Calculated properties

Formula & Symmetry & System & Theory & Result \\
\hline
Co$_3$As$_4$O$_{14}$ & P$\bar{1}$ & - & PBE+U & net magnetic moment 0.1 μB per atom \\
SrMnSbF & P4/nmm & - & TPSS & net magnetic moment 0.0 μB per atom \\
ScGaAl4N6 & Cm & - & LAK & theoretical band gap 4.4 eV \\
tin hafnium germanide SnHfGe$_2$ & R3m & - & MACE-MPA-0 (machine-learned potential) & formation energy 0.3 eV per atom \\
indium gallium phosphide InGa$_5$P$_6$ & Cm & (001)-plane biaxial strain: +3%, cell clamped out of plane & DFT (PBE) & lowest optical phonon at the zone centre (negative if imaginary) 62.52 cm⁻¹ \\
lithium vanadium zinc oxide LiV$_3$Zn$_2$O$_8$ & C2/m & - & PBE+U & largest spin moment on one atom 1.840 μB \\
hafnium tin oxide HfSnO$_4$ & P$\bar{4}$m2 & at a pressure of 3 GPa & revTPSS & volume 11 Å³ per atom \\
copper iron phosphide CuFeP & P$\bar{6}$2m & at a pressure of 6 GPa & DFT (PBE) & lattice constant a 5.932 Å; lattice constant c 3.410 Å; density 7.209 g/cm³; mean distance to the nearest neighbour 2.281 Å; shortest distance from P to its first shell of neighbours 2.230 Å; longest distance from P to its first shell of neighbours 2.491 Å \\
alpha-silicon nitride & - & uniaxial strain ∥ [1$\bar{1}$00]: +1.5%, transverse dimensions constant & DFT (PBEsol) & energy relative to the unstrained cell 2.740 meV/atom; uniaxial stress, positive in tension 5.887 GPa \\
lanthanum tantalate (LaTaO$_4$) & Pmn2$_1$ & keeping the LuTaO$_4$ lattice & PBE0@PBE & theoretical smallest direct gap 6.739 eV \\
AuLiSe & P4/mmm & - & PET-OMAD-S (machine-learned potential) & formation energy -0.3 eV per atom \\
cesium bismuth fluoride CsBiF$_4$ & R$\bar{3}$m & at a pressure of 6 GPa & CHGNet 0.3.0 (machine-learned potential) & volume 18 Å³ per atom \\